First-principles data

HSE12 gives a (1 0 0) slab of ordered Hg<sub>0.6</sub>Zn<sub>0.4</sub>Te in Imm2, no. 44 (t<sub>film</sub> = 4.5 Å) an EA of 3.16 eV.